Computed values

NbAsP [P4/nmm, tetragonal] was studied in GGA-PBEsol, where its ρ(300 K) equals 36.8 μΩ-cm.

NbAl [P4/nmm] was studied in GGA-PBEsol, where its ρ(300 K) equals 31.8 μΩ-cm.

SnGaAg2Sr [Imm2, orthorhombic] was studied in GGA-PBEsol, where its ρ(300 K) equals 27.0 μΩ-cm.

Within GGA-PBEsol, InRu3Y4 [P4/mmm, tetragonal] (on the lattice of Sc4Ru3In) is found to have a ρ(300 K) of 12.6 μΩ-cm.

delta-AuSn [P63/mmc] (+1% uniaxial strain along [11-20]) was studied in GGA-PBEsol (remark: doubtful: the k-mesh, or the interpolation on it, may be too coarse), where its ρ(300 K) equals 10.9 μΩ-cm. In experiments on unstrained AuSn (nickel arsenide structure, P63/mmc), the resistivity is 10 μΩ cm (298 K, approximate).

Cu3Mo [P4/mmm, tetragonal] was studied in r²SCAN, where its ρ(300 K) equals 9.5 μΩ-cm.

RuCuP [F-43m] (on the lattice of RuPdP) was studied in r²SCAN, where its ρ(300 K) equals 17.5 μΩ-cm.

Within r²SCAN, Y2NiPtC [P4/mmm] is found to have a ρ(300 K) of 24.4 μΩ-cm.